{"compound": "Sr2CaTe3 (strontium calcium telluride)", "space_group": "P-3m1", "method": "DFT (r2SCAN)", "E_form [eV/atom]": -2.00}
{"compound": "intermetallic Cu3Au2Sn", "space_group": "C2/m", "method": "PET-OMAD-S (machine-learned potential)", "E_form [eV/atom]": -0.03}